First-principles data

crystal & space group & functional & remark & result \\
\hline
AsS$_3$ScSe & P1, No. 1 & r2SCAN+D3(BJ) & doubtful & mean electronic relative permittivity 6.707; long-wavelength refractive index (mean over directions) 2.590 \\
K$_3$Na$_4$RbS$_4$ & I4mm, No. 107 & DFT (PBEsol) & - & mean electronic relative permittivity 3.618; long-wavelength refractive index (mean over directions) 1.902; birefringence (extraordinary less ordinary index) 0.006 \\